First-principles data

Task: estimate the r2SCAN result for NaCrTe₂ (No. 194).
Answer: bulk modulus 39 GPa

Task: estimate the r2SCAN result for NbVO5 (P42/m).
Answer: bulk modulus 48 GPa

Task: estimate the r2SCAN result for CoNi2 (Pnma).
Answer: bulk modulus 220 GPa

Q: What does r2SCAN give for NiCu (No. 187)?
A: The bulk modulus is 192 GPa.

Task: estimate the r2SCAN+U result for Y2FeMoO6 (P21/c).
Answer: bulk modulus 174 GPa

Task: estimate the r2SCAN result for Sr₃PbO (No. 194).
Answer: bulk modulus 37 GPa

Task: estimate the r2SCAN+rVV10 result for NaAlVO4F (C2/c).
Answer: bulk modulus 92 GPa

Task: estimate the PBEsol result for Sr₇Nb₅O₁₈ (No. 14).
Answer: bulk modulus 150 GPa

Q: What does r2SCAN give for Fr2PtSb2 (Cmcm)?
A: The bulk modulus is 16 GPa.

Task: estimate the r2SCAN result for BaAgNiMn₃F₁₁ (No. 161).
Answer: bulk modulus 81 GPa

Task: estimate the r2SCAN+rVV10 result for Ca2SnS4 (Fd-3m).
Answer: bulk modulus 62 GPa

Q: What does r2SCAN give for In₄C₄PH₁₂F₁₃ (No. 160)?
A: The bulk modulus is 62 GPa.